According to DFT-r2SCAN, a tetragonal hafnium titanium silicide Hf2TiSi2(101) slab in P4/mbm, tetragonal (thickness t = 11.3 Å) has a specific surface energy of 2.49 J m⁻².

At the DFT-r2SCAN level, the (100) surface of tetragonal TiIr2Ga intermetallic in I4/mmm, tetragonal (thickness t = 6.1 Å) shows a density of electronic states g(E) within roughly 0.2 eV on either side of the Fermi level of 0.837 states/eV per atom.

At the DFT-r2SCAN level, Zr3PtN in Cmcm shows a lattice parameter along the a axis of 3.362 Å, a b-axis length of 11.42 Å, a c lattice constant of 8.918 Å, a ρ of 9.365 g cm⁻³, an average nearest-neighbor distance ⟨d_NN⟩ of 2.393 Å and a shortest interatomic contact of 2.287 Å.

According to WC, a monoclinic Cr2Ag2SiS6(010) slab in C2/m, monoclinic (thickness t = 10.2 Å) (remark: not the ground state; doubtful: it includes the strain energy of another functional's geometry) has a specific surface energy of 0.78 J m⁻².

According to DFT (LDA), the (311) surface of cubic ThS2 (thorium disulfide) in Fm-3m, cubic (thickness t = 11.9 Å) (remark: doubtful: it includes the strain energy of another functional's geometry) has a specific surface energy of 1.12 J m⁻².

According to PET-MAD-S 1.6 (machine-learned potential), TaNb5B8 in C2 has a heat of formation of -0.86 eV/atom.

According to DFT (LDA), an orthorhombic magnesium zinc selenide MgZnSe2(100) slab in Pmn21, orthorhombic (thickness t = 10.2 Å) (remark: doubtful: it includes the strain energy of another functional's geometry) has a specific surface energy of 0.53 J m⁻².

According to DFT-HSE06, monoclinic SnMg3STe2Se in Cm, monoclinic has a heat of formation of -0.92 eV/atom.

According to PET-MAD-S 1.6 (machine-learned potential), hexagonal Ti2PBi in P63/mmc, hexagonal has a shear modulus (VRH average) of 69.93 GPa, a Hill-averaged Young's modulus of 172.5 GPa, an elastic stiffness coefficient c11 of 183.2 GPa, an elastic stiffness coefficient c12 of 63.90 GPa, an elastic stiffness coefficient c13 of 73.08 GPa and an elastic stiffness coefficient c33 of 184.7 GPa.

At the DFT-PBEsol level, orthorhombic AlIn2NiIr2Ti3 in Amm2, orthorhombic shows a heat of formation of -0.60 eV/atom.

At the DFT-PBEsol level, the (110) surface of cubic TiIrPdCu intermetallic in F-43m, cubic (thickness t = 6.4 Å) shows a density of electronic states g(E) within roughly 0.2 eV on either side of the Fermi level of 0.536 states/eV per atom.

At the r2SCAN+SOC level, hexagonal La3Pt2In3 intermetallic in P-62m, hexagonal (remark: doubtful: it includes the strain energy of another functional's geometry) shows a heat of formation of -0.94 eV/atom.

At the DFT-HSE06 level, the (100) surface of orthorhombic BaZnO2 (barium zincate) in Pna21, orthorhombic (thickness t = 6.3 Å) shows an E_vac − E_CBM of 0.87 eV.

At the SOGGA level, the point defect Mn_Mg in cubic CaMgGa2 intermetallic in Fm-3m, cubic (substituted fraction x = 1/8) (remark: doubtful: the moment doesn't fit the electron count, so bands are partly filled on this k-mesh) shows a net magnetic moment of the simulation cell (spin only) of 3.522 μB and a maximum spin magnetic moment on a single atom of 3.564 μB.

According to DD-RSH-CAM, orthorhombic Au3Ba6As2P in Immm, orthorhombic has a calculated bandgap of 0.79 eV.

At the HISS level, the (001) surface of tetragonal CrNi2 intermetallic in I4/mmm, tetragonal (thickness t = 5.3 Å) (remark: doubtful: it includes the strain energy of another functional's geometry) shows a specific surface energy of 2.07 J m⁻².

According to PBEsol+D3, hexagonal magnesium aluminum boride Mg3AlB8 in P6/mmm, hexagonal has a density of electronic states g(E) within roughly 0.4 eV on either side of the Fermi level of 0.190 states/eV per atom.

At the PET-OMat-S (machine-learned potential) level, monoclinic Sn2Ge2Si9C in Cm, monoclinic shows a polycrystalline transverse sound velocity of 3.542 km s⁻¹ and a Debye temperature Θ_D from the average sound velocity of 426.1 K.

According to DFT-r2SCAN, the (0001) surface of RhNi3 in P63/mmc (8.2 Å film) has a specific surface energy of 1.99 J m⁻².

At the DFT-PBEsol level, the point defect Va_Si^0 (site 1 of 2) in rhombohedral SrSi2 (strontium disilicide) in R-3m, rhombohedral (supercell of 24 atoms, under silicon-rich conditions) shows a defect formation enthalpy ΔH_f of 2.25 eV.

At the MACE-MPA-0 (machine-learned potential) level, Mg2TaPd9 in P4/mmm shows an average volume per atom of 15.8 Å³/atom.

According to DFT-HSE06, the (100) surface of Au2SnBi in Pmmn (4.4 Å film) (remark: doubtful) has a workfunction of 4.16 eV.

At the r2SCAN+rVV10+SOC level, monoclinic indium gallium aluminum telluride In2GaAlTe4 in C2, monoclinic (remark: doubtful: it includes the strain energy of another functional's geometry) shows a heat of formation of -0.31 eV/atom.

According to DFT-r2SCAN, the point defect In_Sc in tetragonal scandium zirconium nitride ScZr4N4 in I4/m, tetragonal (substituted fraction x = 1/4) has a density of electronic states g(E) within roughly 0.4 eV on either side of the Fermi level of 0.380 states/eV per atom.

According to PET-OMat-S (machine-learned potential), monoclinic tin vanadium sulfide SnV2S6 in C2/m, monoclinic (remark: doubtful: it includes the strain energy of another functional's geometry) has a heat of formation of -0.63 eV/atom.

At the r2SCAN+SOC level, the point defect Va_Cu^0 in trigonal Zr3PtCu2Al3 intermetallic in P31m, trigonal (27-atom host supercell) shows a density of electronic states g(E) within roughly 0.4 eV on either side of the Fermi level of 0.564 states/eV per atom.

According to PBEsol0, the point defect Ga_In^0 (next to 4 As) in rhombohedral Ga5In2As6Sb in R3m, rhombohedral (42-atom host supercell) has a calculated maximum bandgap in the neighbourhood of the Fermi energy of 0.765 eV and a calculated ε(lowest unoccupied) − ε(highest occupied) of 0.765 eV.

At the r2SCAN+rVV10 level, the point defect P_Se (site 2 of 2) in trigonal CrV2S4Se2 in P3m1, trigonal (substituted fraction x = 1/8) (remark: doubtful: the cells may be in different spin or electronic states, so their differences needn't come from the stated change) shows a lattice parameter along the a axis of 3.196 Å, a c lattice constant of 19.06 Å, a ⟨d⟩ from the doped site to its 3 NNs of 2.317 Å and a volumetric strain based on volume per atom of 0.717 %.

At the DFT-r2SCAN level, orthorhombic cesium yttrium bromide CsY2Br7 in Cmmm, orthorhombic shows a heat of formation of -2.26 eV/atom.

At the DFT-HSE06 level, tetragonal Co2HfBSi in I4mm, tetragonal shows a density of electronic states g(E) within roughly 0.4 eV on either side of the Fermi level of 0.267 states/eV per atom.

At the r2SCAN+D3(BJ) level, a monoclinic Sc6PAs5(010) slab in C2/m, monoclinic (thickness t = 11.4 Å) shows a density of electronic states g(E) within roughly 0.2 eV on either side of the Fermi level of 0.211 states/eV per atom.

According to PBEsol+U, rhombohedral thallium indium titanium chloride Tl2InTiCl6 in R-3, rhombohedral has a maximum spin magnetic moment on a single atom of 0.858 μB.